| Formula | Symmetry | Method | ΔEf [eV/atom] |
|---|---|---|---|
| cubic LiLaSn | F-43m | DFT (PBE) | -0.54 |